First-principles data

r2SCAN run on MnCoN2 (space group R3m) finished: formation energy = -0.19 eV atom⁻¹
r2SCAN+U run on WCl3 (space group R-3c) finished: formation energy = -0.98 eV atom⁻¹
r2SCAN run on Co2CsO4 (space group I-4) finished: formation energy = -1.29 eV atom⁻¹
r2SCAN run on Be2Ir6V6Ge5 (space group P3m1) finished: formation energy = -0.51 eV atom⁻¹
PBE run on InRhTb (space group P-62m) finished: formation energy = -0.74 eV atom⁻¹
PBE run on ScTi5Te2 (space group P-4m2) finished: formation energy = -0.30 eV atom⁻¹
r2SCAN+rVV10 run on Sr2SnI6 (space group P-3m1) finished: formation energy = -1.45 eV atom⁻¹
r2SCAN run on TlCd2Zr (space group P4/mmm) finished: formation energy = -0.15 eV atom⁻¹
r2SCAN+U+rVV10 run on MoCsCl4 (space group C2/m) finished: formation energy = -1.61 eV atom⁻¹
r2SCAN+rVV10 run on PdAgK2F5 (space group P4/mmm) finished: formation energy = -2.05 eV atom⁻¹
PBE run on TiB4 (space group Cmcm) finished: formation energy = -0.52 eV atom⁻¹
r2SCAN run on ReAg2O4 (space group I-42m) finished: formation energy = -1.09 eV atom⁻¹
r2SCAN run on ScCuBa2O4 (space group P4/mmm) finished: formation energy = -2.80 eV atom⁻¹
r2SCAN run on CoVRbH6 (space group C2/m) finished: formation energy = -0.16 eV atom⁻¹
r2SCAN run on MnNdSbO (space group P4/nmm) finished: formation energy = -1.93 eV atom⁻¹
r2SCAN+rVV10 run on CaOs2P2 (space group I4/mmm), no spin finished: formation energy = -0.73 eV atom⁻¹